compound, space group, theory, E_form [eV atom⁻¹]
Li4AlGa3O8, P1, r²SCAN, -2.4